| compound | space group | method | remark | result |
|---|---|---|---|---|
| BaAlSi₅O₂N₇ | #1 | r2SCAN | - | high-frequency relative permittivity 3.76; ionic permittivity 8.57; refraction index 1.94; birefringence δ 0.038; sub-bandgap reflectance 0.102; electronic part of the polarisability (α_el) 22.4 Å³ per formula unit |
| ScTaO4 | P21/c | r2SCAN | - | high-frequency relative permittivity 4.85; ionic permittivity 59.5; refraction index 2.20; birefringence δ 0.123; sub-bandgap reflectance 0.141; electronic part of the polarisability (α_el) 9.56 Å³ per formula unit |
| Ca₃MoO₆ | #12 | r2SCAN | has imaginary modes | high-frequency relative permittivity 4.39; refraction index 2.10; birefringence δ 0.042; sub-bandgap reflectance 0.125; electronic part of the polarisability (α_el) 16.5 Å³ per formula unit; frequency of the highest polar LO mode 767 1/cm |
| LaCuTeS | #14 | r2SCAN | - | high-frequency relative permittivity 10.7; ionic permittivity 11.3; refraction index 3.27; birefringence δ 0.215; sub-bandgap reflectance 0.283; electronic part of the polarisability (α_el) 17.3 Å³ per formula unit |
| rhombohedral lanthanum chromium oxide | - | r2SCAN+U and HSE06 | - | high-frequency relative permittivity 4.95; ionic permittivity 19.6; refraction index 2.23; birefringence δ 0.043; sub-bandgap reflectance 0.144; electronic part of the polarisability (α_el) 7.98 Å³ per formula unit |
| Mn₂V₃O₈ | #12 | r2SCAN+U and HSE06 | - | high-frequency relative permittivity 5.22; ionic permittivity 21.4; refraction index 2.28; birefringence δ 0.415; sub-bandgap reflectance 0.153; electronic part of the polarisability (α_el) 19.9 Å³ per formula unit |
| Y₃GaO₆ | #36 | HSE06 | - | high-frequency relative permittivity 3.65; refraction index 1.91; birefringence δ 0.036; sub-bandgap reflectance 0.098; electronic part of the polarisability (α_el) 14.9 Å³ per formula unit |
| chromium oxytrifluoride (CrOF₃) | #76 | HSE06 | - | high-frequency relative permittivity 2.81; refraction index 1.67; birefringence δ 0.021; sub-bandgap reflectance 0.064; electronic part of the polarisability (α_el) 5.28 Å³ per formula unit |